Computed values

Compound & Space group & Functional & Volume [Å3/atom] \\
\hline
MoWTaAs$_3$ & Amm2, No. 38 & PET-MAD-S 1.6 (machine-learned potential) & 16.6 \\